DFT results

| Crystal | System | Method | Remark | ¹⁷⁷Hf isotropic hyperfine parameter a_iso [MHz] | ¹⁷⁷Hf dipolar HFC A_dip (A∥ = A_iso + 2A_dip) [MHz] |
|---|---|---|---|---|---|
| monoclinic hafnium(IV) oxide | Fe_i, charge +2, spin 2, about Ci symmetry, nucleus: Hf with 7 O at 2.04 to 2.24 Å and 1 Fe at 2.54 Å, 2.54 Å from the atom with the most spin, mean of 2 alike | HSE06 hybrid DFT | hardly checked against measurements for such a metal; the isotropic part lacks core polarization | -4.06 | -0.24 |